Within HSE06+D3(BJ), hydrogen interstitial near the h-BN–1L WSe<sub>2</sub> interface (ML WSe<sub>2</sub>, d = 0.5 Å from interface 2, coordinated by 1 N for q = +1 and by 1 B for q = -1) (remark: one site in one model; a metastable level; includes a wider rearrangement of the stack; not converged with the cell's size; this method missed its lab check; includes rebonding) is found to have a vertical 0 → -1 transition level above the valence band maximum of monolayer WSe<sub>2</sub> of 1.44 eV, an E(q = -1, geometry of q = 0) − E(q = -1, relaxed geometry) of 0.46 eV, a vertical -1 → 0 transition level above the valence band maximum of monolayer WSe<sub>2</sub> of 0.16 eV, an E(q = 0, geometry of q = -1) − E(q = 0, relaxed geometry) of 0.82 eV and a mass-weighted structural difference between the equilibrium geometries in charge states 0 and -1 of 3.2 amu^½ Å.